{"compound": "Mn2OsSi", "space_group": "Pmmm, No. 47", "system": "lattice parameters set to Mn2FeSi values", "method": "PET-OMat-S (machine-learned potential)", "remark": "without LO-TO splitting", "highest-frequency Γ mode without LO–TO splitting [1/cm]": 454}
{"compound": "K2PBr5", "space_group": "I4mm", "method": "SevenNet-l3i5 (machine-learned potential)", "remark": "without LO-TO splitting", "highest-frequency Γ mode without LO–TO splitting [1/cm]": 360}
{"compound": "CaZn3W4O16", "space_group": "P2, No. 3", "method": "PET-OMAD-S+D3(BJ) (machine-learned potential)", "remark": "without LO-TO splitting", "highest-frequency Γ mode without LO–TO splitting [1/cm]": 891}
{"compound": "Si4C3Ge", "space_group": "Pmm2, No. 25", "method": "HSE06 hybrid DFT", "remark": "without LO-TO splitting", "highest-frequency Γ mode without LO–TO splitting [1/cm]": 800}
{"compound": "CrB3", "space_group": "R-3m, No. 166", "method": "r2SCAN meta-GGA", "remark": "without LO-TO splitting", "highest-frequency Γ mode without LO–TO splitting [1/cm]": 1012}
{"compound": "Hg4SSe2Te", "space_group": "C2/m, No. 12", "system": "lattice parameters set to Sn4SSe2Te values", "method": "PET-OMAD-S (machine-learned potential)", "remark": "without LO-TO splitting", "highest-frequency Γ mode without LO–TO splitting [1/cm]": 168}
{"compound": "AuIn2", "space_group": "Fm-3m, No. 225", "system": "under uniaxial strain of +0.75% in the [110] direction", "method": "SOGGA11", "remark": "without LO-TO splitting", "highest-frequency Γ mode without LO–TO splitting [1/cm]": 124}
{"compound": "NaGaO2", "space_group": "I-42d, No. 122", "method": "r2SCAN+D3(BJ)", "remark": "without LO-TO splitting", "highest-frequency Γ mode without LO–TO splitting [1/cm]": 742}
{"compound": "Pd3Cu", "space_group": "P63/mmc, No. 194", "method": "SOGGA", "remark": "without LO-TO splitting", "highest-frequency Γ mode without LO–TO splitting [1/cm]": 253}
{"compound": "LaBN2", "space_group": "R-3m, No. 166", "system": "(10-10) plane strained biaxially by -0.75%", "method": "GGA-PBEsol", "remark": "without LO-TO splitting", "highest-frequency Γ mode without LO–TO splitting [1/cm]": 1693}
{"compound": "Hg3S2Te", "space_group": "I-4m2", "method": "r2SCAN meta-GGA", "remark": "without LO-TO splitting", "highest-frequency Γ mode without LO–TO splitting [1/cm]": 245}
{"compound": "SnSe", "space_group": "P3m1, No. 156", "system": "+2.4% biaxial strain in (0001), no Poisson relaxation", "method": "rVV10", "remark": "doubtful: it relaxed to a cell whose proportions differ from the given one's by over 8%; without LO-TO splitting", "highest-frequency Γ mode without LO–TO splitting [1/cm]": 160}
{"compound": "In3GaTe2SeS", "space_group": "Cm, No. 8", "method": "HSE06+D3(BJ)", "remark": "without LO-TO splitting", "highest-frequency Γ mode without LO–TO splitting [1/cm]": 296}
{"compound": "Ca4Bi6O13", "space_group": "Amm2, No. 38", "system": "at 5 GPa", "method": "HSE06 hybrid DFT", "remark": "without LO-TO splitting", "highest-frequency Γ mode without LO–TO splitting [1/cm]": 706}
{"compound": "Sc3GeTe2", "space_group": "Immm", "system": "on the lattice of Sc3SiTe2", "method": "PET-OMAD-S (machine-learned potential)", "remark": "without LO-TO splitting", "highest-frequency Γ mode without LO–TO splitting [1/cm]": 254}
{"compound": "InAsS4", "space_group": "I-4, No. 82", "method": "r2SCAN meta-GGA", "remark": "without LO-TO splitting", "highest-frequency Γ mode without LO–TO splitting [1/cm]": 411}